DFT results

[GGA-PBEsol] orthorhombic zirconium disilicide [No. 63], titanium replacing silicon (Ti_Si), the 4c Si site whose nearest neighbor is Si at 2.60 Å (remark: it's magnetic in only some functionals): local magnetic moment of the Ti defect atom along the cell's = 0.00 μB
[RPBE] orthorhombic titanium monosilicide [No. 62], titanium-on-silicon antisite (Ti_Si) (remark: it's magnetic in only some functionals): local magnetic moment of the Ti defect atom along the cell's = 0.00 μB